Calculated properties

compound & symmetry & theory & result \\
\hline
MgZnAl$_{4}$O$_{8}$ & #216 & DFT-PBEsol & volume 9.5 Å³ per atom \\
ordered InSb$_{0.75}$P$_{0.25}$ & #215 & mBJ & hole effective mass (harmonic mean over directions) 0.093 m_e \\